{"compound": "akimotoite (MgSiO3)", "space_group": "R-3", "system": "Hf substituting for Mg, 1 in 14", "method": "AM05", "remark": "doubtful: differences from other cells or methods may come from unequal k-meshes, smearings or other settings", "maximum atom-resolved spin moment [μB]": 1.252}
{"compound": "cubic VMnAl2(110)", "space_group": "F-43m", "system": "12.4 Å film", "method": "r2SCAN+rVV10", "remark": "doubtful", "maximum atom-resolved spin moment [μB]": 3.355}
{"compound": "cotunnite-type manganese difluoride(001)", "space_group": "Pnma", "system": "10.3 Å film", "method": "r2SCAN", "remark": "not the ground state", "maximum atom-resolved spin moment [μB]": 4.414}
{"compound": "InCrS3", "space_group": "Cmc21", "system": "sheet, 2 layers", "method": "HSE12s", "maximum atom-resolved spin moment [μB]": 3.061}
{"compound": "orthorhombic Cu4MnHgGe2Te8", "space_group": "Amm2", "method": "HSE06", "maximum atom-resolved spin moment [μB]": 4.474}
{"compound": "monoclinic KFeAgF6(100)", "space_group": "C2", "system": "11.8 Å film", "method": "HSE06", "maximum atom-resolved spin moment [μB]": 4.195}
{"compound": "orthorhombic Ca3CrN3(001)", "space_group": "Cmcm", "system": "10.0 Å film", "method": "r2SCAN+rVV10", "maximum atom-resolved spin moment [μB]": 0.761}
{"compound": "EuTiO3Cl", "system": "(100)-oriented film, about 9 Å thick", "method": "HSE06", "maximum atom-resolved spin moment [μB]": 5.929}